Compound, Space group, Method, ρ [g/cc], Decomposition energy (negative if stable) [meV per atom], Crystal binding energy relative to isolated atoms [eV atom⁻¹], observed
nickel(II) selenate (NiSeO₄), Cmcm, r2SCAN+rVV10, 4.91, -53, 4.10, "density = 4.808 g/cm³ (NiSO4 type, 298 K, X-ray density, X-ray powder diffraction)"
CsF₈Ga₄H₃O₄, Pm, DFT-r2SCAN, 4.60, 21, 4.22, -
Bi₇O₁₂Sb, P1, DFT-r2SCAN, 8.61, 27, 3.89, -
Ba2SrO3, Immm, DFT-r2SCAN, 5.71, 21, 5.21, -